formula	space group	functional	result
C10H8Br2CuN2	C2/c	r2SCAN+rVV10 shifted to the HSE06 gap	onset of direct absorption at 1 per μm 3.06 eV; calculated onset above band gap 0.19 eV; onset of direct absorption at 10 per μm 4.34 eV; direct absorption at 589 nm 0.00 per μm; efficiency of an ideal solar cell 0.5 μm thick by direct absorption 3.1 %
orthorhombic EuReH9	No. 63	r2SCAN	nearest neighbours (Re–H) 1.65 Å; nearest neighbours (Eu–H) 2.55 Å